YAl3Se6 [C2/c] by r²SCAN+rVV10 -> crystallographic density D_x 4.26 g/cm3, signed distance to the hull of all other phases (positive above) 33 meV/atom, cohesive energy 4.44 eV per atom